DFT results

| crystal | symmetry | case | functional | remark | result |
|---|---|---|---|---|---|
| In4Al3N2As5 | R3m | on the lattice of In4Ga3N2As5 | HSE | - | calculated electronic band gap 0.00 eV |
| CuV3O8 | C2/m | - | r²SCAN | doubtful | calculated electronic band gap 0.17 eV |
| TaV2S4Se2 | P3m1 | - | rev-vdW-DF2 | - | cell volume per atom 19.2 A^3/atom |
| KLaSn2O6 | P4/mmm | -2.4% uniaxial strain along [100] | HSE06@PBE | - | calculated electronic band gap 3.33 eV |
| Cs3RbK2P2 | P3m1 | - | GGA-PBEsol | - | calculated electronic band gap 0.17 eV |
| Fe3CoNi8 | Cmmm | - | PET-OMat-S (machine-learned potential) | - | bulk modulus K 170 GPa |
| Zr4Ru2NiGa | R-3m | -0.8% uniaxial strain along [0001] | r²SCAN | - | D(E) averaged from about 0.2 eV below to about 0.2 eV above EF 0.755 states/eV per atom; E(ε) − E(0) 0.424 meV/atom; uniaxial stress (+ tensile, − compressive) -0.974 GPa |
| Nb2SiC | P63/mmc | - | rVV10 | - | D(E) averaged from about 0.2 eV below to about 0.2 eV above EF 0.351 states/eV per atom |
| Ca2In3Cu2 | C2/m | - | PET-OMat-S (machine-learned potential) | - | Hill-averaged shear modulus GH 21.17 GPa; E_Hill 55.42 GPa; Poisson's ratio (Hill) 0.309; polycrystalline P-wave velocity 3.672 km/s; S-wave velocity of the polycrystalline material 1.930 km/s; ΘD (elastic) 225.8 K |
| HfZrO4 | Pmmn | - | r²SCAN | doubtful | harmonic mean of the directional hole effective masses 1.582 m_0 |
| Ti2Ir | Fd-3m | - | SevenNet-l3i5 (machine-learned potential) | without LO-TO splitting | maximum zone-center phonon frequency (no LO-TO splitting) 263 cm⁻¹ |
| NaMgSbCl6 | P312 | - | BLYP | - | elastic stiffness constant C33 30.37 GPa; elastic stiffness constant C44 8.70 GPa; Poisson's ratio (Hill) 0.329; polycrystalline P-wave velocity 3.847 km/s; S-wave velocity of the polycrystalline material 1.941 km/s; ΘD (elastic) 214.9 K |